Simulation summary

formula, space group, system, theory, remark, result
ScInGaCrO6, No. 146, -, DFT-HSE06, -, arithmetic mean of the Voigt and Reuss shear moduli 92.37 GPa; polycrystalline Young's modulus (Hill) 241.3 GPa; single-crystal elastic constant C11 350.5 GPa; single-crystal elastic constant C12 169.7 GPa; single-crystal elastic constant C13 133.0 GPa; single-crystal elastic constant C33 306.3 GPa
Mg3PdAu, Cmcm, "(110) surface, 9.0 Å film", DFT (LDA), -, theoretical band gap 0.00 eV
silver zinc gallium sulfide (AgZnGaS3), No. 8, "selenium incorporated on the sulfur sublattice (next to 1 Ag, 1 Ga and 2 Zn), 1-in-18 replacement", DFT-r2SCAN, -, lattice parameter along the a axis 12.95 angstrom; b-axis lattice constant 3.811 angstrom; unit-cell edge length c 5.680 angstrom; average nearest-neighbor distance at the 4-coordinate dopant site 2.467 angstrom; relative variation of the volume per atom 0.842 %
intermetallic TiMoCo3Pt3, No. 115, -, EAM (force field), -, volume 13.8 Å³ per atom
intermetallic TiVMoCo, No. 216, "neutral cobalt antisite on the molybdenum site, supercell of 32 atoms", DFT-r2SCAN, -, average outward movement of the atoms coordinating the defect site -0.021 angstrom; maximum host-atom displacement 0.038 angstrom
tungsten aluminum oxide (WAlO4), No. 65, "(010) face, 13.3 Å thick", r2SCAN+rVV10, -, electron work function 5.21 eV
zirconium tin selenide (ZrSn3Se8), No. 10, -, MACE-MPA-0 (machine-learned potential), doubtful: it includes the strain energy of another functional's geometry, formation enthalpy -0.56 eV per atom
RbLiTeCl6(11-20), No. 149, 6.6 Å thick, DFT-r2SCAN, -, conduction band minimum below the vacuum level 4.98 eV